Calculated properties

Within DFT-PBEsol, barium bismuth sulfide (Ba4Bi2S) (I4/mmm) is found to have a mh* (harmonic average over directions) of 0.421 m_0.
indium lead iodide (InPbI3) (Cmcm) was studied in AM05, where its mh* (harmonic average over directions) equals 1.212 m_0, its VRH shear modulus G equals 5.17 GPa, its Hill Young's modulus EH equals 14.32 GPa, its Voigt-Reuss-Hill Poisson ratio ν_VRH equals 0.385 and its longitudinal sound velocity vl (polycrystalline) equals 2.174 km s⁻¹.
Zr2SnS2Se4 (P3m1) was studied in r2SCAN+D3(BJ), where its mh* (harmonic average over directions) equals 0.302 m_0.
Within vdW-DF, SiSn (I-4) is found to have a mh* (harmonic average over directions) of 0.102 m_0.
Within DFT-r2SCAN, TeSe3O (P1) (+4.5% uniaxial strain along [010]) (remark: doubtful: the cells may differ in a second way, such as a distortion that only some of them made, so their differences needn't come from the stated change) is found to have a mh* (harmonic average over directions) of 1.322 m_0 and a uniaxial stress (tension positive) of 0.596 GPa.
barium strontium zirconium oxide (BaSrZr3O8) (Cm) was studied in r2SCAN+rVV10 (remark: doubtful), where its mh* (harmonic average over directions) equals 3.354 m_0.
Within r2SCAN+D4, C9H6AuClN3PS3 (P-1) (external pressure of 6 GPa) is found to have a mh* (harmonic average over directions) of 1.333 m_0.
beryllium arsenide (BeAs2) (C2/c) (external pressure of 8 GPa) was studied in TM, where its mh* (harmonic average over directions) equals 0.182 m_0.
Within DFT-PBEsol, beryllium cadmium sulfide (BeCd3S4) (I-42m) ([110] axis strained uniaxially by -1%) is found to have a mh* (harmonic average over directions) of 0.380 m_0, a ΔE vs. the undeformed cell of 0.513 meV atom⁻¹ and a uniaxial stress (tension positive) of -0.710 GPa.
Ba3ZnAs2O (P4/mmm) (external pressure of 1 GPa) was studied in GLLB-SC, where its mh* (harmonic average over directions) equals 0.367 m_0.
YAgSSe (P2_1) (external pressure of 6 GPa) was studied in optB88-vdW, where its mh* (harmonic average over directions) equals 0.495 m_0.
HfPt2Se3Te3 (Cm) was studied in MS1 (remark: doubtful: the gap is so narrow that the bands may be inverted), where its mh* (harmonic average over directions) equals 0.624 m_0.